GeSiN2O (space group Cm), -3.6% biaxial strain in the (001) plane, other dimensions held | PET-MAD-S 1.6 (machine-learned potential) | energy relative to the unstrained structure: 33.22 meV/atom | half-trace of the in-plane stress tensor (compression negative): -11.99 GPa
hexagonal W<sub>4</sub>MoN<sub>5</sub> (space group P-6m2), +1.6% biaxial strain parallel to (0001) | PET-MAD-S 1.6 (machine-learned potential) | energy relative to the unstrained structure: 7.992 meV/atom | half-trace of the in-plane stress tensor (compression negative): 7.648 GPa
trigonal Pb<sub>5</sub>SiC<sub>2</sub> (space group P3m1), -1.5% biaxial strain parallel to (0001) | SevenNet-0 (machine-learned potential) | energy relative to the unstrained structure: 3.198 meV/atom | half-trace of the in-plane stress tensor (compression negative): -1.463 GPa
trigonal MgCdZn<sub>2</sub>O<sub>4</sub> (space group P3m1), [11-20] axis strained uniaxially by +1.5% | SevenNet-0+D3(BJ) (machine-learned potential) | energy relative to the unstrained structure: 0.806 meV/atom | uniaxial tensile stress (negative in compression): 1.305 GPa
hexagonal LiHg<sub>3</sub> (space group P6<sub>3</sub>/mmc), +3.6% biaxial strain parallel to (0001) | PET-OMat-S (machine-learned potential) | energy relative to the unstrained structure: 4.130 meV/atom | half-trace of the in-plane stress tensor (compression negative): 0.635 GPa
trigonal MgZn<sub>7</sub>S<sub>6</sub>Se<sub>2</sub> (space group P3m1), -3% biaxial strain parallel to (0001) | PET-OMat-S (machine-learned potential) | energy relative to the unstrained structure: 16.59 meV/atom | half-trace of the in-plane stress tensor (compression negative): -4.287 GPa
trigonal ZrSnSSe<sub>3</sub> (space group P3m1), +1% biaxial strain parallel to (0001) | PBE+D3(BJ) | energy relative to the unstrained structure: 1.979 meV/atom | half-trace of the in-plane stress tensor (compression negative): 1.304 GPa
monoclinic CaTiSiO<sub>5</sub> (space group C2/c), +4.5% biaxial strain parallel to (100) | SevenNet-0 (machine-learned potential) | energy relative to the unstrained structure: 40.79 meV/atom | half-trace of the in-plane stress tensor (compression negative): 11.29 GPa